| compound | case | method | remark | pre-reaction complex (PRC) formation energy from the free gas molecule and the empty glass host [eV] |
|---|---|---|---|---|
| hydrogenated amorphous silicon carbonitride (SiCN:H) with 39% H (modelled as Si36N22C28H54) | reaction Si-N + HBr → Si-Br + H-N of one molecule with one Si-N bond, at one 1.77 Å bond picked as typical, with the attacked Si bonded to 1 N and 3 C, and the leaving N to 3 Si at angles of 113° and 119° to the bond | PBE0-D3(BJ) on r2SCAN+rVV10 geometries | not checked against measurements; the glass is a bond-switching model; the molecule is no longer intact at the start | -0.60 |